With PET-OMat-S (machine-learned potential), we obtain for intermetallic CaZr<sub>2</sub>Co<sub>2</sub> (I4/mmm) (remark: without LO-TO splitting) a highest Γ-point phonon frequency of 242 cm^-1.
With PET-MAD-S 1.6 (machine-learned potential), we obtain for LiTlGeF6 (P312) (remark: without LO-TO splitting) a highest Γ-point phonon frequency of 595 cm^-1.